First-principles data

crystal, symmetry, experimental value, method, remark, result
KRb3SeS4, "R3m, no. 160", -, MACE-MPA-0 (machine-learned potential), -, isotropic shear modulus μ (Hill approximation) 5.95 GPa; Young's modulus (Voigt–Reuss–Hill average) 15.49 GPa; highest phonon frequency at q = 0 for the cell used in the calculation 297.9 cm⁻¹; Poisson's ratio ν_H in the Hill approximation 0.302; longitudinal wave velocity of the polycrystalline aggregate 2.820 km s⁻¹; shear sound speed (polycrystalline) 1.501 km s⁻¹
Hf4Zr2C5N, "Cm, no. 8", -, PET-OMat-S (machine-learned potential), -, isotropic shear modulus μ (Hill approximation) 171.7 GPa; Young's modulus (Voigt–Reuss–Hill average) 413.3 GPa; highest phonon frequency at q = 0 for the cell used in the calculation 674.5 cm⁻¹; mixing energy relative to Hf2ZrN3 and Hf2ZrC3 in the C2/m structure -40.56 meV atom⁻¹; Poisson's ratio ν_H in the Hill approximation 0.203; longitudinal wave velocity of the polycrystalline aggregate 6.571 km s⁻¹
Hg2Zn2Se2TeS, "R3m, no. 160", -, SevenNet-l3i5 (machine-learned potential), -, isotropic shear modulus μ (Hill approximation) 15.24 GPa; Young's modulus (Voigt–Reuss–Hill average) 41.06 GPa; C11 66.34 GPa; C12 35.06 GPa; C13 29.62 GPa; C33 81.13 GPa
LiCuTi4S8, "F-43m, no. 216", -, PET-OMat-S (machine-learned potential), -, isotropic shear modulus μ (Hill approximation) 28.78 GPa; Young's modulus (Voigt–Reuss–Hill average) 76.58 GPa; highest phonon frequency at q = 0 for the cell used in the calculation 447.3 cm⁻¹; mixing energy relative to LiTi2S4 and CuTi2S4 in the Fd-3m structure 1.872 meV atom⁻¹
Cd3ZnSe2S2, "Pmm2, no. 25", -, PET-OMat-S+D3(BJ) (machine-learned potential), -, isotropic shear modulus μ (Hill approximation) 17.85 GPa; Young's modulus (Voigt–Reuss–Hill average) 48.47 GPa; mixing energy relative to Cd3ZnSe4 and Cd3ZnS4 in the Pmm2 structure 7.348 meV atom⁻¹
InAlO3, "R32, no. 155", -, SevenNet-l3i5+D3(BJ) (machine-learned potential), -, isotropic shear modulus μ (Hill approximation) 87.33 GPa; Young's modulus (Voigt–Reuss–Hill average) 228.2 GPa; C11 346.7 GPa; C12 172.1 GPa; C13 118.5 GPa; C33 282.6 GPa
WO3, "Cmcm, no. 63", "WO3 (phase not stated): Debye temperature 380 K (1 to 55 K, calorimetric, heat capacity)", r2SCAN, -, isotropic shear modulus μ (Hill approximation) 69.17 GPa; Young's modulus (Voigt–Reuss–Hill average) 181.2 GPa; Poisson's ratio ν_H in the Hill approximation 0.310; longitudinal wave velocity of the polycrystalline aggregate 6.037 km s⁻¹; shear sound speed (polycrystalline) 3.169 km s⁻¹; θ_D^el 438.1 K
Ga4Se3S3, P1, -, PET-MAD-S 1.6+D3(BJ) (machine-learned potential), -, isotropic shear modulus μ (Hill approximation) 26.50 GPa; Young's modulus (Voigt–Reuss–Hill average) 65.53 GPa; highest phonon frequency at q = 0 for the cell used in the calculation 333.7 cm⁻¹; mixing energy relative to Ga2Se3 and Ga2S3 in the Cc structure 11.16 meV atom⁻¹
WMoSi4, "P21/m, no. 11", -, PET-OMAD-S (machine-learned potential), -, isotropic shear modulus μ (Hill approximation) 164.0 GPa; Young's modulus (Voigt–Reuss–Hill average) 389.8 GPa; Poisson's ratio ν_H in the Hill approximation 0.189
GaAlO3, "R32, no. 155", -, SevenNet-l3i5+D3(BJ) (machine-learned potential), -, isotropic shear modulus μ (Hill approximation) 112.6 GPa; Young's modulus (Voigt–Reuss–Hill average) 288.6 GPa; C11 399.4 GPa; C12 164.4 GPa; C13 118.6 GPa; C33 387.0 GPa
antifluorite K2Se, Fm-3m, -, SevenNet-l3i5+D3(BJ) (machine-learned potential), -, isotropic shear modulus μ (Hill approximation) 7.16 GPa; Young's modulus (Voigt–Reuss–Hill average) 19.01 GPa; C11 29.57 GPa; C12 12.72 GPa; C44 6.42 GPa
MoW2O9, "Cmmm, no. 65", -, PBE, -, isotropic shear modulus μ (Hill approximation) 109.9 GPa; Young's modulus (Voigt–Reuss–Hill average) 271.7 GPa; highest phonon frequency at q = 0 for the cell used in the calculation 935.3 cm⁻¹; Poisson's ratio ν_H in the Hill approximation 0.236; longitudinal wave velocity of the polycrystalline aggregate 7.600 km s⁻¹; shear sound speed (polycrystalline) 4.467 km s⁻¹
NiAgCu2, P4mm, -, EAM (force field), doubtful: it relaxed to a cell whose proportions differ from the given one's by over 8%, isotropic shear modulus μ (Hill approximation) 29.16 GPa; Young's modulus (Voigt–Reuss–Hill average) 80.56 GPa; C11 150.2 GPa; C12 71.74 GPa; C13 111.9 GPa; C33 143.1 GPa
W2CoPtP2, "Pmn21, no. 31", -, MACE-MPA-0 (machine-learned potential), -, isotropic shear modulus μ (Hill approximation) 37.93 GPa; Young's modulus (Voigt–Reuss–Hill average) 108.3 GPa
Ga2TeSe, "P3m1, no. 156", -, PET-OMat-S+D3(BJ) (machine-learned potential), -, isotropic shear modulus μ (Hill approximation) 17.36 GPa; Young's modulus (Voigt–Reuss–Hill average) 43.34 GPa; C11 77.90 GPa; C12 22.53 GPa; C13 11.55 GPa; C33 34.67 GPa
Y4Hf2TiSnO14, "C2/m, no. 12", -, MACE-MPA-0 (machine-learned potential), -, isotropic shear modulus μ (Hill approximation) 98.67 GPa; Young's modulus (Voigt–Reuss–Hill average) 251.7 GPa; highest phonon frequency at q = 0 for the cell used in the calculation 756.9 cm⁻¹; mixing energy relative to Y4Ti3SnO14 and Y4Hf3SnO14 in the R-3m structure 0.481 meV atom⁻¹; Poisson's ratio ν_H in the Hill approximation 0.275; longitudinal wave velocity of the polycrystalline aggregate 7.022 km s⁻¹
AlInGa4N6, "Cm, no. 8", -, GFN1-xTB (tight binding), -, "isotropic shear modulus μ (Hill approximation) 45.77 GPa; Young's modulus (Voigt–Reuss–Hill average) 118.3 GPa; highest phonon frequency at q = 0 for the cell used in the calculation 491.1 cm⁻¹; mixing energy relative to AlIn5N6 and AlGa5N6 in the P31m structure -38.88 meV atom⁻¹; Poisson's ratio ν_H in the Hill approximation 0.292; hardness (Vickers, empirical estimate) 6.911 GPa"
WTiS4, "Imma, no. 74", -, PET-OMAD-S (machine-learned potential), -, isotropic shear modulus μ (Hill approximation) 37.93 GPa; Young's modulus (Voigt–Reuss–Hill average) 96.01 GPa; highest phonon frequency at q = 0 for the cell used in the calculation 381.6 cm⁻¹; Poisson's ratio ν_H in the Hill approximation 0.266; longitudinal wave velocity of the polycrystalline aggregate 4.562 km s⁻¹; shear sound speed (polycrystalline) 2.577 km s⁻¹
Ti2Mo5, C2/m, -, EAM (force field), -, isotropic shear modulus μ (Hill approximation) 96.28 GPa; Young's modulus (Voigt–Reuss–Hill average) 249.0 GPa; Poisson's ratio ν_H in the Hill approximation 0.293; longitudinal wave velocity of the polycrystalline aggregate 6.226 km s⁻¹; shear sound speed (polycrystalline) 3.368 km s⁻¹; θ_D^el 443.3 K
Ca2SnO4, "Pbam, no. 55", -, PBE, -, isotropic shear modulus μ (Hill approximation) 62.41 GPa; Young's modulus (Voigt–Reuss–Hill average) 158.9 GPa; Poisson's ratio ν_H in the Hill approximation 0.273; longitudinal wave velocity of the polycrystalline aggregate 6.563 km s⁻¹; shear sound speed (polycrystalline) 3.666 km s⁻¹; θ_D^el 511.2 K
Si2SnGe, P-4m2, -, PBEsol, -, isotropic shear modulus μ (Hill approximation) 45.37 GPa; Young's modulus (Voigt–Reuss–Hill average) 111.8 GPa; mixing energy relative to SiSn and SiGe in the F-43m structure 34.15 meV atom⁻¹; Poisson's ratio ν_H in the Hill approximation 0.232; longitudinal wave velocity of the polycrystalline aggregate 5.512 km s⁻¹; shear sound speed (polycrystalline) 3.256 km s⁻¹
Ca3SiGe5, "R3, no. 146", -, PET-OMat-S (machine-learned potential), -, isotropic shear modulus μ (Hill approximation) 33.84 GPa; Young's modulus (Voigt–Reuss–Hill average) 83.31 GPa; highest phonon frequency at q = 0 for the cell used in the calculation 324.6 cm⁻¹; mixing energy relative to CaGe2 and CaSi2 in the P-3m1 structure 6.018 meV atom⁻¹; Poisson's ratio ν_H in the Hill approximation 0.231; longitudinal wave velocity of the polycrystalline aggregate 4.883 km s⁻¹
rocksalt PbSe, "Fm-3m, no. 225", "shear modulus 25.9 GPa (clausthalite), Young's modulus 64.8 GPa, C11 124 GPa (cubic), C12 19.3 GPa (rock salt, 298 K), C44 15.53 GPa (cubic, single crystal, 298 K), Poisson's ratio 0.29 (rock salt, ultrasonic sound velocity)", SCAN, -, isotropic shear modulus μ (Hill approximation) 29.95 GPa; Young's modulus (Voigt–Reuss–Hill average) 75.86 GPa; C11 131.9 GPa; C12 15.19 GPa; C44 18.51 GPa; Poisson's ratio ν_H in the Hill approximation 0.266
InB2Al3N6, "P1, no. 1", -, PET-OMat-S (machine-learned potential), -, isotropic shear modulus μ (Hill approximation) 97.42 GPa; Young's modulus (Voigt–Reuss–Hill average) 245.4 GPa; highest phonon frequency at q = 0 for the cell used in the calculation 1254 cm⁻¹; Poisson's ratio ν_H in the Hill approximation 0.259; longitudinal wave velocity of the polycrystalline aggregate 8.578 km s⁻¹; shear sound speed (polycrystalline) 4.889 km s⁻¹
LaYTa2O8, "P2, no. 3", -, MACE-MPA-0 (machine-learned potential), -, isotropic shear modulus μ (Hill approximation) 57.47 GPa; Young's modulus (Voigt–Reuss–Hill average) 149.9 GPa; highest phonon frequency at q = 0 for the cell used in the calculation 762.6 cm⁻¹; mixing energy relative to YTaO4 and LaTaO4 in the P2/c structure 10.05 meV atom⁻¹; Poisson's ratio ν_H in the Hill approximation 0.304; longitudinal wave velocity of the polycrystalline aggregate 5.259 km s⁻¹
Al2CoRu, "P4/mmm, no. 123", -, PBE, -, isotropic shear modulus μ (Hill approximation) 115.8 GPa; Young's modulus (Voigt–Reuss–Hill average) 289.0 GPa; mixing energy relative to AlRu and AlCo in the Pm-3m structure -9.057 meV atom⁻¹; Poisson's ratio ν_H in the Hill approximation 0.248; longitudinal wave velocity of the polycrystalline aggregate 7.020 km s⁻¹; shear sound speed (polycrystalline) 4.066 km s⁻¹
GaAl4Sb5, "R3m, no. 160", -, MACE-MPA-0 (machine-learned potential), -, isotropic shear modulus μ (Hill approximation) 25.30 GPa; Young's modulus (Voigt–Reuss–Hill average) 65.46 GPa; C11 91.92 GPa; C12 36.22 GPa; C13 30.38 GPa; C33 97.68 GPa
Zr3Ge3N8, R-3m, -, PET-MAD-S 1.6 (machine-learned potential), -, isotropic shear modulus μ (Hill approximation) 79.60 GPa; Young's modulus (Voigt–Reuss–Hill average) 212.2 GPa; C11 323.6 GPa; C12 161.3 GPa; C13 135.4 GPa; C33 393.8 GPa
AlIn3PAs2Sb, "Pm, no. 6", -, MACE-MPA-0 (machine-learned potential), -, "isotropic shear modulus μ (Hill approximation) 23.23 GPa; Young's modulus (Voigt–Reuss–Hill average) 61.17 GPa; highest phonon frequency at q = 0 for the cell used in the calculation 394.3 cm⁻¹; mixing energy relative to In4PAs2Sb and Al4PAs2Sb in the Pmm2 structure 8.379 meV atom⁻¹; Poisson's ratio ν_H in the Hill approximation 0.316; hardness (Vickers, empirical estimate) 3.508 GPa"
FePtNi, "P3m1, no. 156", -, SevenNet-0 (machine-learned potential), -, isotropic shear modulus μ (Hill approximation) 40.31 GPa; Young's modulus (Voigt–Reuss–Hill average) 113.5 GPa; C11 324.7 GPa; C12 215.1 GPa; C13 124.9 GPa; C33 299.2 GPa
Ba6SiGeO10, "I-42m, no. 121", -, MACE-MPA-0 (machine-learned potential), -, isotropic shear modulus μ (Hill approximation) 34.06 GPa; Young's modulus (Voigt–Reuss–Hill average) 88.51 GPa; highest phonon frequency at q = 0 for the cell used in the calculation 849.2 cm⁻¹; mixing energy relative to Ba3GeO5 and Ba3SiO5 in the I4/mcm structure 1.612 meV atom⁻¹; Poisson's ratio ν_H in the Hill approximation 0.299; longitudinal wave velocity of the polycrystalline aggregate 4.607 km s⁻¹
CeLaAl2Si2, "Imm2, no. 44", -, PET-OMat-S (machine-learned potential), -, isotropic shear modulus μ (Hill approximation) 51.70 GPa; Young's modulus (Voigt–Reuss–Hill average) 126.6 GPa; Poisson's ratio ν_H in the Hill approximation 0.224; longitudinal wave velocity of the polycrystalline aggregate 5.475 km s⁻¹; shear sound speed (polycrystalline) 3.265 km s⁻¹; θ_D^el 382.8 K